RuMoN (I-4m2), at 8 gigapascals
functional: DFT (PBE)
near-Fermi-level density of states (DOS, window half-width ≈ 0.2 eV): 0.808 states/eV per atom

GeSiBi2Cl2 (Pmm2)
functional: r²SCAN+D3(BJ)
remark: doubtful
near-Fermi-level density of states (DOS, window half-width ≈ 0.2 eV): 0.303 states/eV per atom

TiWC (P3m1), at 10 GPa
functional: DFT (PBE)
near-Fermi-level density of states (DOS, window half-width ≈ 0.2 eV): 0.321 states/eV per atom
average band velocity magnitude at E_F: 2.246 10⁵ m/s

rock-salt TiN (Fm-3m)
functional: DFT (PBE)
near-Fermi-level density of states (DOS, window half-width ≈ 0.2 eV): 0.406 states/eV per atom
average band velocity magnitude at E_F: 7.277 10⁵ m/s